GGA-PBEsol run on Hf3ZrIn2C2 (P3m1) finished: volume = 17.4 Å³/atom
HSEsol run on Re2CoZn (P4mm) finished: volume = 13.7 Å³/atom
GGA-PBEsol run on Zr2Si2TeSe (P4mm) finished: volume = 19.6 Å³/atom
HSE06 hybrid DFT run on Rh2AgGa3 (P4/mmm) (remark: doubtful: it relaxed to a cell whose proportions differ from the given one's by over 8%) finished: volume = 14.9 Å³/atom
DFT-LDA run on TaZrB4 (P6/mmm) finished: volume = 9.3 Å³/atom
HSE06 hybrid DFT run on ZrV2Mo3 (P2/m) finished: volume = 15.5 Å³/atom
WC run on LaWN3 (Pmc2_1, No. 26) finished: volume = 12.9 Å³/atom
r2SCAN meta-GGA run on BaMoSbO6 (P312, No. 149) finished: volume = 15.6 Å³/atom
r2SCAN meta-GGA run on CaSc2ZrO6 (R3, No. 146) finished: volume = 12.5 Å³/atom
BEEF-vdW run on CsRb5Au2Br4 (C2/m, No. 12), ε_biax = -0.5% in the (001) plane finished: volume = 46.7 Å³/atom
HSE06 hybrid DFT run on Sr3CuAg2As3 (R32, No. 155), 2 GPa finished: volume = 23.8 Å³/atom
PET-MAD-S 1.6 (machine-learned potential) run on A15 Mo3Sn (Pm-3n), +1.6% biaxial strain in the (110) plane finished: volume = 16.9 Å³/atom